Calculated properties

BiB2O4F in P32 (at 300 K) was studied in r2SCAN, where its size of cubic forces relative to harmonic forces in per cent for classical thermal motion equals 11, its percent of heat-carrying phonon scattering due to four-phonon processes equals 11 and its percentage of κ_lat carried by phonon coherences equals 13.
MgO8Ru2 in P1 was studied in r2SCAN+rVV10, where its average phonon frequency of the Mg atoms equals 300 cm-1, its average phonon frequency of the Ru atoms equals 258 cm-1 and its average phonon frequency of the O atoms equals 415 cm-1.
AgGaS5Zn3 in P1 was studied in r2SCAN, where its Raman shift of the strongest line equals 245 cm-1, its % of total integrated Raman intensity in the dominant peak equals 18, its absolute Raman scattering efficiency of the strongest line equals 180 ×10⁻⁹ per cm per sr, its sum of the scattering efficiencies of all Raman lines equals 980 ×10⁻⁹ per cm per sr and its average electronic contribution to the dielectric constant equals 5.70.
Within r2SCAN, KS4SiY in P2_1 is found to have a second-order elastic constant C46 of -0.3 GPa.